First-principles data

Formula	Symmetry	System	Theory	Remark	Highest zone-center phonon frequency [cm-1]
Gd<sub>4</sub>PtHg<sub>2</sub>Ga	Pmmm, no. 47	-2.25% uniaxial strain along [010]	SevenNet-l3i5 (machine-learned potential)	without LO-TO splitting	131
Pd<sub>3</sub>Si<sub>4</sub>	R-3m, no. 166	-	PET-MAD-S 1.6 (machine-learned potential)	without LO-TO splitting	381